Compound	Space group	Case	Theory	Remark	Result
HfZrO4	Pc	Al on Zr's site next to a vacancy of O, polar orthorhombic phase, Hf and Zr in alternate (001) planes, charge 0, spin 1/2, on the O site with 2 Hf and 2 Zr at a mean 2.19 Å, about C1 symmetry, nucleus: Hf with 6 O at 2.03 to 2.25 Å, 3.44 Å from the atom with the most spin	r2SCAN on HSE06 geometries	-	Voronoi spin population of the atom 0.124 electrons
4H-carborundum	No. 186	defect pair of vanadium at the Si position and a vacant C site, 4H polytype, charge 0, spin 1/2, on the hexagonal site of C and the hexagonal site of Si, about Cs symmetry, nucleus: Si with 4 C at 1.87 to 1.89 Å, 5.17 Å from the atom with the most spin, mean of 2 alike	DFT-HSE06	-	Voronoi spin population of the atom -0.009 electrons; s contribution to the site's PAW-sphere spin magnetisation -0.002 electrons; local p-channel spin population (PAW-sphere projection) -0.004 electrons; N$_{d}$↑ − N$_{d}$↓ in the atom's PAW sphere -0.001 electrons
ferroelectric orthorhombic hafnium dioxide	-	defect pair of Ti at the Hf position and H in an interstitial position, charge -2, spin 1/2, about C1 symmetry, nucleus: Hf with 7 O at 2.05 to 2.22 Å, 3.4 Å from the atom with the most spin	PBEsol on HSE06 geometries	the electron may be partly the host's own	Voronoi spin population of the atom 0.005 electrons
wurtzite AlN	P63mc	Ge on Al's site next to a vacancy of Al, charge +1, spin 3/2, about Cs symmetry, nucleus: Al with 4 N at 1.87 to 1.88 Å, 1.88 Å from the atom with the most spin, mean of 2 alike	r2SCAN on HSE06 geometries	-	Voronoi spin population of the atom -0.001 electrons